crystal	case	functional	remark	mean nearest-neighbour distance of germanium [Å]	minimum nearest-neighbor bond length d_min of Ge [Å]	maximum nearest-neighbor (NN) distance d_max of Ge [Å]	off-centre displacement of germanium [Å]	average bond length of the replaced host atom before doping [Å]
Ge-doped InGaZnO₄ (R3m, 4% of In sites, 4.9×10²⁰ cm⁻³)	crystal with Ga and Zn in separate layers, periodic array of neutral dopants, at the undoped r2SCAN lattice, site symmetry 3m	r2SCAN meta-GGA	not checked against measurements	1.963	1.954	1.971	0.00	2.188